tetragonal HfRu3Sc2 in P4/mmm, neutral antisite scandium on the hafnium sublattice, 24-atom cell, from the pure elements / r²SCAN+SOC / E_form 0.76 eV
tetragonal Al2RhRu2Ta in P4mm, neutral antisite rhodium on the aluminum sublattice (next to 5 Al, 4 Rh, 4 Ru and 1 Ta), 48-atom cell, from the pure elements / DFT (r2SCAN) (remark: doubtful) / E_form 2.35 eV
tetragonal AlCo2Ni in I-4m2, neutral antisite aluminum on the cobalt sublattice (site 1 of 2), 32-atom cell, from the pure elements / DFT (r2SCAN) (remark: doubtful: it includes the strain energy of another functional's geometry) / E_form 0.11 eV
BaLa3Ag4 in P4/mmm, neutral Ag vacancy, 32-atom cell, from the pure elements / hybrid DFT (HSE06) (remark: doubtful: it includes the strain energy of another functional's geometry) / E_form 1.04 eV
Sc2CoGa in Fm-3m, neutral Co vacancy, 32-atom cell, from the pure elements / MACE-MPA-0 (machine-learned potential) (remark: not the ground state) / E_form 0.86 eV
rhombohedral B6Ce5Fe2 in R-3m, neutral cerium vacancy (14-fold site), 52-atom cell, from the pure elements / r²SCAN+rVV10 (remark: doubtful: this method may have relaxed the cell to another structure than the given one) / E_form 2.47 eV
trigonal Ba3CaIr2O9 in P-3m1, neutral nitrogen at an interstitial site, 30-atom cell, from the pure elements / MACE-MPA-0 (machine-learned potential) / E_form 2.46 eV
Sc4GeO8 in C2/m, neutral O vacancy (next to 2 Ge and 1 Sc), 26-atom cell, from the pure elements / hybrid DFT (HSE06) / E_form 4.46 eV